Calculated properties

crystal, space group, functional, remark, energy of mixing from Cs2KMoBr6 and Cs2KMoCl6 in the Fm-3m structure [meV/atom]
orthorhombic Cs₂KMoBr₃Cl₃, "Fmm2, No. 42", revTPSS, doubtful: it includes the strain energy of another functional's geometry, 73.24